Simulation summary

crystal; system; theory; remark; result
monoclinic HfO₂; defect pair of Nb replacing Hf and S replacing O, charge 0, spin 1/2, on the O site with 3 Hf at a mean 2.08 Å, about C1 symmetry, nucleus: O with 1 Nb at 2.11 Å and 3 Hf at 2.15 to 2.24 Å, 2.11 Å from the atom with the most spin, the higher in isotropic coupling's size of 2 such; DD-PBE0 on HSE06 geometries; -; "isotropic ¹⁷O hyperfine constant A_iso -1.06 MHz; anisotropic part b of the ¹⁷O hyperfine interaction (A∥ = a_iso + 2b) -6.06 MHz; C_Q(¹⁷O) 0.83 MHz; spin-up minus spin-down electron count in the atom's Voronoi cell 0.047 electrons"
monoclinic ZrO₂; defect pair of Sr replacing Zr and Ta replacing Zr, charge -2, spin 1/2, about C1 symmetry, nucleus: O with 3 Zr at 2.07 to 2.36 Å and 1 Ta at 2.27 Å, 2.27 Å from the atom with the most spin; DD-PBE0 on HSE06 geometries; -; "isotropic ¹⁷O hyperfine constant A_iso -0.25 MHz; anisotropic part b of the ¹⁷O hyperfine interaction (A∥ = a_iso + 2b) -3.37 MHz; spin-up minus spin-down electron count in the atom's Voronoi cell 0.036 electrons"
α-Al₂O₃; Ir replacing Al, charge -2, spin 1, about C3 symmetry, nucleus: O with 3 Al at 1.78 to 1.91 Å and 1 Ir at 2.32 Å, 2.32 Å from the atom with the most spin, mean of 3 alike; DD-PBE0 on HSE06 geometries; this charge is never the stable one; "isotropic ¹⁷O hyperfine constant A_iso -39.7 MHz; anisotropic part b of the ¹⁷O hyperfine interaction (A∥ = a_iso + 2b) -6.07 MHz; C_Q(¹⁷O) 2.30 MHz; spin-up minus spin-down electron count in the atom's Voronoi cell 0.077 electrons"